HfVF6 [Fm-3m] by WC -> Poisson's ratio (Voigt–Reuss–Hill average) 0.344
Zr3PtNiZnAl3 [P-6] by MACE-MPA-0 (machine-learned potential) -> V/N 17.1 Å³ per atom
C10H12N2O8S2 [P-1], -1% biaxial strain in the (001) plane by HSE06+D3 -> longest H–X distance (X = first-shell neighbor) 1.081 Å
C2P2O6S2 [C2/c], at 6 GPa by rVV10 -> reciprocal of the direction-averaged inverse hole effective mass 0.852 m0
PbMg$_2$As$_2$O$_8$ [#148] by r2SCAN -> electron effective mass m* 0.66 m0
YScFe$_2$CGe$_2$ [#8] by PET-OMat-S (machine-learned potential) -> E$_{form}$ -0.59 eV/atom
CaFeSb2 [P4/nmm], at 3 GPa by optB86b-vdW+SOC -> D(E) averaged from about 0.2 eV below to about 0.2 eV above E$_F$ 0.672 states/eV per atom, largest atomic spin magnetic moment 1.354 μB, largest magnitude of the atomic orbital moment μ$_L$ 0.079 μB
VRu3 [Pm-3m] by PET-OMat-S (machine-learned potential) (remark: without LO-TO splitting) -> highest Γ-point phonon frequency 177 1/cm
Ba$_2$IrO$_4$ [#139] by PET-OMat-S (machine-learned potential) -> V/N 15.9 Å³ per atom
BaAgBi [P63/mmc], -3% biaxial strain in the (11-20) plane by PBEsol -> theoretical E$_{gap}$ 0.00 eV
Hf$_3$PN [#63] by SevenNet-l3i5 (machine-learned potential) -> B$_0$ 159 GPa
NaLaTi$_2$O$_6$ (sodium lanthanum titanate) [#123] by SevenNet-0 (machine-learned potential) -> V/N 12.0 Å³ per atom